According to r2SCAN+rVV10, KGd2CuSe4 (space group Cmcm) has a vibrational free energy at 50 K of 22 meV atom⁻¹, a vibrational free energy at 100 K of 17 meV atom⁻¹, a vibrational free energy at 200 K of -8 meV atom⁻¹, a vibrational free energy at 298 K of -44 meV atom⁻¹, a vibrational free energy at 600 K of -199 meV atom⁻¹ and a vibrational free energy at 1000 K of -464 meV atom⁻¹.